When MgRbPO₄ (space group Pnma) is calculated with r2SCAN + spin-orbit coupling, the valence-band spin splitting Δ_v is 0.00 meV, the α (VB spin splitting) is 0.00 eV Å, the conduction-band spin splitting Δ_c is 0.00 meV and the spin-splitting parameter α of the conduction band is 0.00 eV Å.
When Sc₂O₂BrCl (space group Pmm2) is calculated with r2SCAN + spin-orbit coupling, the valence-band spin splitting Δ_v is 0.00 meV and the conduction-band spin splitting Δ_c is 0.00 meV.